compound	symmetry	case	method	remark	surface energy [J/m2]
L10 NiPt	P4/mmm	(110) surface, 9.5 Å film	DFT-LDA	doubtful: it includes the strain energy of another functional's geometry	2.65